Crystal & Space group & System & Method & Result \\
\hline
Z phase (NbCrN) & - & +4.5% shear, axes [100] and [001] & AM05 & calculated band gap 0.0 eV \\
NbB$_2$ & P6$_3$/mmc, no. 194 & - & r²SCAN-L & volume 10 Å³/atom \\